Calculated properties

Calculations on a surface O atom (bonded to H and Si, and to In of the adsorbate; donating an H bond to O; 1.3 Å below the adsorbate-free surface's top heavy atom) beside intact adsorbed InMe3 on SiO2 (amorphous, 4.1 surface OH per nm²) (coverage 0.69 × 10¹⁴ cm⁻²) with r²SCAN on r²SCAN+rVV10 geometries (remark: one small patch, and a learned potential made the glass; the surface is metastable, as it has a lower form) yield a Q_Bader of O (ground state) of -1.45 e and a Bader charge of O with the core hole (hole charge included) of -1.03 e.
Calculations on a surface O atom (bonded to 2 Hf, and to Ru of the adsorbate; 0.7 Å below the adsorbate-free surface's top heavy atom) beside the adsorbed product of the step O-H* + RuCp2 → O-Ru(C5H5)* + CpH on hydroxylated m-HfO2(-111) with terminal and bridging OH coverages of 2.3 and 2.3 nm⁻² (coverage 0.76 × 10¹⁴ cm⁻²) with r²SCAN on r²SCAN+rVV10 geometries (remark: the product may have lower forms) yield a Q_Bader of O (ground state) of -1.20 e and a Bader charge of O with the core hole (hole charge included) of -0.76 e.
With r²SCAN on r²SCAN+rVV10 geometries, we obtain for a surface O atom (bonded to 3 Al, and to In of the adsorbate; 1.7 Å below the adsorbate-free surface's top heavy atom) beside reacted InMe3 (split into C2H6In (on O) and CH3 (on Al)) on Al2O3 (amorphous, 7.2 surface OH per nm²) (coverage 0.90 × 10¹⁴ cm⁻²) (remark: one small patch, and a learned potential made the glass; the surface is metastable, as it has a lower form; other products may be lower) a Q_Bader of O (ground state) of -1.62 e and a Bader charge of O with the core hole (hole charge included) of -0.95 e.